Calculated properties

GaN (gallium nitride), Al replacing Ga adjacent to a native N interstitial, charge 0, spin 1/2, about C1 symmetry, nucleus: Ga with 4 N at 1.91 to 1.95 Å, 5.38 Å from the atom with the most spin by HSE (remark: the isotropic part lacks core polarization) → Fermi contact term for ⁶⁹Ga 7.96 MHz, b(⁶⁹Ga) (axial hf term, A∥ = a + 2b) 0.98 MHz
β-silicon nitride, Ga replacing Si, charge 0, spin 1/2, about Cs symmetry, nucleus: Ga with 4 N at 1.85 to 1.95 Å, part of the defect, 1.95 Å from the atom with the most spin by PBEsol on HSE06 geometries (remark: the isotropic part lacks core polarization) → Fermi contact term for ⁶⁹Ga -41.5 MHz, b(⁶⁹Ga) (axial hf term, A∥ = a + 2b) -1.43 MHz
beta-gallium oxide [C2/m], N replacing O adjacent to the H interstitial, charge +1, spin 1/2, on the O site with 3 Ga at a mean 1.87 Å, about C1 symmetry, nucleus: Ga with 5 O at 1.95 to 2.11 Å and 1 N at 1.96 Å, 1.96 Å from the atom with the most spin by PBEsol on HSE06 geometries (remark: this charge is never the stable one; the isotropic part lacks core polarization) → Fermi contact term for ⁶⁹Ga -98.0 MHz, b(⁶⁹Ga) (axial hf term, A∥ = a + 2b) 1.67 MHz
GaAs (gallium arsenide), N interstitial, charge 0, spin 1/2, about C2v symmetry, nucleus: Ga with 4 As at 2.46 to 2.49 Å, 6.28 Å from the atom with the most spin, mean of 2 alike by DD-PBE0 on HSE06 geometries (remark: the isotropic part lacks core polarization) → Fermi contact term for ⁶⁹Ga 29.6 MHz, b(⁶⁹Ga) (axial hf term, A∥ = a + 2b) 2.24 MHz